Simulation summary

revPBE gives NdRh3C [Pm-3m, #221] ((001) biaxial strain, ε = -1.5%) an energy relative to the unstrained cell of 5.764 meV/atom and a mean in-plane stress, positive in tension of -4.097 GPa. GFN1-xTB (tight binding) gives Ti4CN3 [Cmmm] (+1% biaxial strain in the (001) plane) an energy relative to the unstrained cell of 2.779 meV/atom and a mean in-plane stress, positive in tension of 4.148 GPa. PET-OMat-S (machine-learned potential) gives Fe2Co3Ni3 [Fmmm, #69] (-4.5% axial strain in the [010] direction) an energy relative to the unstrained cell of 7.289 meV/atom and a uniaxial stress, positive in tension of -4.378 GPa. SevenNet-0 (machine-learned potential) gives Cs2Pb2Br3Cl3 [R-3m] (+2% biaxial strain in the (0001) plane) an energy relative to the unstrained cell of 2.194 meV/atom and a mean in-plane stress, positive in tension of 0.429 GPa. PBE gives CdZn2O3 [Cm] (+1.5% uniaxial strain along [100]) an energy relative to the unstrained cell of 0.746 meV/atom and a uniaxial stress, positive in tension of 1.359 GPa. MACE-MPA-0+D3(BJ) (machine-learned potential) predicts that ordered Zr0.5Ti0.5O2 [I-4m2, #119] ((001) biaxial strain, ε = -1%) has an energy relative to the unstrained cell of 2.085 meV/atom and a mean in-plane stress, positive in tension of -2.546 GPa. PBEsol gives cubic strontium fluoride [Fm-3m, #225] ((110) biaxial strain, ε = +1.2%) an energy relative to the unstrained cell of 1.375 meV/atom and a mean in-plane stress, positive in tension of 1.454 GPa. r²SCAN gives ordered Sn0.25Ge0.75 [P63mc, #186] ((0001) biaxial strain, ε = -0.5%) an energy relative to the unstrained cell of 0.528 meV/atom and a mean in-plane stress, positive in tension of -0.709 GPa. rev-vdW-DF2 gives SnPtSe4 [P2/c] (-2.4% uniaxial strain along [010], other dimensions held) an energy relative to the unstrained cell of 5.835 meV/atom and a uniaxial stress, positive in tension of -3.247 GPa. PET-OMAD-S (machine-learned potential) predicts that Nb3Rh [Pm-3n, #223] ((001) biaxial strain, ε = +0.8%) has an energy relative to the unstrained cell of 2.322 meV/atom and a mean in-plane stress, positive in tension of 2.734 GPa. PET-OMat-S (machine-learned potential) predicts that Zr3GeO8 [I-42m, #121] ((001) in-plane biaxial strain of +1.6%, no out-of-plane cell relaxation) has an energy relative to the unstrained cell of 9.130 meV/atom and a mean in-plane stress, positive in tension of 7.912 GPa. rev-vdW-DF2 gives h-boron nitride [P63/mmc, #194] (+1% axial strain in the [11-20] direction) an energy relative to the unstrained cell of 2.273 meV/atom and a uniaxial stress, positive in tension of 8.141 GPa. PET-OMat-S (machine-learned potential) gives Ti3Zn [Pmm2, #25] ((001) in-plane biaxial strain of +1.5%, no out-of-plane cell relaxation) an energy relative to the unstrained cell of 5.155 meV/atom and a mean in-plane stress, positive in tension of 3.229 GPa. PBEsol gives ordered Cd0.8Hg0.2Te [R3m, #160] ((0001) biaxial strain, ε = -0.8%) an energy relative to the unstrained cell of 1.152 meV/atom and a mean in-plane stress, positive in tension of -0.594 GPa. rigid-ion Morse (force field) gives ordered Ba0.5Sr0.5TiO3 [P4/mmm, #123] (under uniaxial strain of +1% in the [001] direction, other dimensions fixed) an energy relative to the unstrained cell of 0.880 meV/atom and a uniaxial stress, positive in tension of 2.245 GPa. PBE predicts that wurtzite ZnS [P63mc] (+1% biaxial strain in the (0001) plane) has an energy relative to the unstrained cell of 1.440 meV/atom and a mean in-plane stress, positive in tension of 1.542 GPa.